Calculated properties

bare Pt(111), ordered monolayer of the phosphonic acid C4H11O3P (R-PO(OH)2 → RPO3* + H2, R = butyl), 4.28 molecules per nm², 2 per cell / optB88-vdW on rev-vdW-DF2 geometries (remark: not checked against measurements; noisy by about 0.05 eV) / WF of the uncoated surface: 5.99 eV
bare Ir(111), ordered monolayer of the phosphonic acid C18H39O3P (R-PO(OH)2 → RPO3H* + ½ H2, R = octadecyl), 3.93 molecules per nm², 1 per cell / rev-vdW-DF2 (remark: not checked against measurements) / WF of the uncoated surface: 5.78 eV
clean Rh(111) single-crystal surface, ordered monolayer of the carboxylic acid C12H24O2 (R-COOH → RCOO* + ½ H2, R = undecyl), packing density 4.02 molecules/nm², 1 per supercell / optB88-vdW on rev-vdW-DF2 geometries (remark: not checked against measurements; noisy by about 0.05 eV) / WF of the uncoated surface: 5.46 eV
bare Al(111), ordered monolayer of the phosphonic acid C7H9O3P (R-PO(OH)2 → RPO3H* + ½ H2, R = benzyl), 4.15 molecules per nm², 2 per cell / rev-vdW-DF2 (remark: not checked against measurements) / WF of the uncoated surface: 4.23 eV